First-principles data

1. a-InGaZnO₄ cooled at a rate of 270 × 10¹² K/s, Zn atom (bonded to 4 O; 3.81 Å from the defect) at interstitial H (charge +1; as a hydroxyl; nearest metals Ga at 2.5 Å, In at 2.7 Å, Zn at 3.0 Å, In at 3.2 Å and Ga at 3.6 Å): r²SCAN (remark: such values missed their lab check; a learned potential made the glass) ⁶⁷Zn quadrupole coupling constant (C_Q) -23.2 MHz, EFG tensor asymmetry 0.86